## θ-aluminum oxide, magnesium substituting for aluminum adjacent to hydrogen at an interstitial site, charge +1, spin 1/2, on the Al site with 6 O at a mean 1.93 Å, about C1 symmetry, nucleus: Al with 4 O at 1.73 to 1.83 Å, 1.83 Å from the atom with the most spin
r²SCAN on HSE06 geometries results
remark: HSE06, which gave the structure, may spread the hole too far
quadrupole coupling constant C_Q(²⁷Al): 8.50 MHz
spin density integrated over the atom's Voronoi cell: -0.004 electrons